Calculated properties

GGA-PBEsol predicts that NbCu₃ (space group Pm-3m, #221) (remark: doubtful) has a magnetic moment of 0.24 μB/atom.
PET-OMAD-S (machine-learned potential) predicts that HgMgS2 (space group R3m) has a wavenumber of the lowest-lying optical phonon at the Brillouin zone centre (negative if imaginary) of 42.77 cm-1.
PBE+U predicts that EuRe4Ge2 (space group Pnnm) has a cell parameter a of 7.561 Å, a unit cell dimension b of 15.65 Å and a cell parameter along the c axis of 4.233 Å.
HSE06 predicts that Ga₃AlPAs₃ (space group Pmm2, #25) (+1.5% uniaxial strain along [100]) has a cell parameter a of 4.035 Å, a unit cell dimension b of 7.948 Å, a cell parameter along the c axis of 5.584 Å, a density ρ of 4.561 g cm⁻³, a mean distance to the closest neighbouring atom of 2.419 Å and a minimum first-shell distance around Ga of 2.383 Å.